{"formula": "α-PbO2-type GeO₂", "sg": "Pbcn", "xc": "r²SCAN", "remark": "doubtful: it includes the strain energy of another functional's geometry", "ΔE (vs. P3221 phase) [meV/atom]": -55.50}
{"formula": "α-quartz SiO₂", "sg": "P3₁21", "xc": "r²SCAN", "ΔE (vs. P3221 phase) [meV/atom]": 0.00}
{"formula": "cubic HgTe", "sg": "F4̄3m", "xc": "WC", "ΔE (vs. P3221 phase) [meV/atom]": -25.94}
{"formula": "Se", "sg": "R3̄", "xc": "PBE+D3(BJ)", "ΔE (vs. P3221 phase) [meV/atom]": 42.79}